formula; symmetry; system; theory; remark; result; measured
ordered Ge₀.₃₇₅Si₀.₆₂₅; Cm; at 8 GPa; DFT-r2SCAN; -; computed energy band gap 0.35 eV; -
1T-hafnium disulfide; -; +1% isotropic strain within the (0001) plane; PBE+D3(BJ); -; "strain energy Es 1.787 meV atom⁻¹; direction-averaged in-plane stress σip (positive for tension) 1.635 GPa"; -
CuNa₂P; Cmcm; -1.2% uniaxial deformation along [100]; DFT-PBEsol; -; "directionally averaged hole effective mass (harmonic mean) 0.547 m_e; strain energy Es 0.737 meV atom⁻¹; stress along the uniaxial loading direction (positive for tension) -0.939 GPa"; -
C16 RhZr₂; -; -; DFT-r2SCAN; -; average DOS within approximately ±0.2 eV of the Fermi level 1.291 states/eV per atom; -
AlIn₆As₇; I-4m2; -; PET-OMAD-S (machine-learned potential); -; "c44 34.72 GPa; isotropic Poisson ratio (VRH) 0.295; estimated Vickers hardness (empirical correlation) 3.954 GPa; longitudinal wave velocity of the polycrystalline aggregate 4.099 km/s; shear sound speed (polycrystalline) 2.209 km/s; θD^el 243.5 K"; -
CdCu₂GeTe₄; I-4; -; PET-OMAD-S (machine-learned potential); without LO-TO splitting; highest optical phonon frequency at Γ 202 1/cm; -
PtPbCSn; P3m1; -; rev-vdW-DF2; -; atomic volume 21.2 A^3/atom; -
Pb4S3Se; R-3m; -; PET-OMAD-S (machine-learned potential); -; heat of formation -0.54 eV per atom; -
NbHfSr₂O₆; P4/mmm; -; DFT-PBE; -; "average DOS within approximately ±0.2 eV of the Fermi level 0.231 states/eV per atom; Voigt–Reuss–Hill shear modulus 84.12 GPa; E_VRH 215.8 GPa; c11 332.8 GPa; c12 78.34 GPa; c13 86.88 GPa"; -
Ni₂PtPd; P2/m; in the CoPtNi₂ lattice; LDA (VWN); -; magnetization M 0.46 μB per atom; -
rock-salt silver chloride; Fm-3m; -; DFT-HSE06; -; computed energy band gap 2.25 eV; band gap 3.2 eV (298 K)
In₃Sc₄N₇; Cm; -; PET-OMat-S (machine-learned potential); -; lowest optical phonon frequency at Γ (imaginary shown as negative) 121.0 1/cm; -
indium monosulfide; P6₃/mmc; -; PET-OMAD-S+D3(BJ) (machine-learned potential); -; compression modulus 37 GPa; -
ordered PbZr₀.₅Ti₀.₅O₃; Pmm2; -; DFT-PBE; -; longest Zr–X distance (X = first-shell neighbor) 2.126 Å; -
ordered Sc₀.₅Al₀.₅N; R-3m; -; DFT-PBEsol; -; total (electronic + ionic) dielectric constant 31.4; -
BiCuO₃; R-3c; -; DFT-PBE; -; "Voigt–Reuss–Hill shear modulus 41.43 GPa; E_VRH 108.4 GPa; c11 190.8 GPa; c12 109.9 GPa; c13 67.68 GPa; c33 84.80 GPa"; -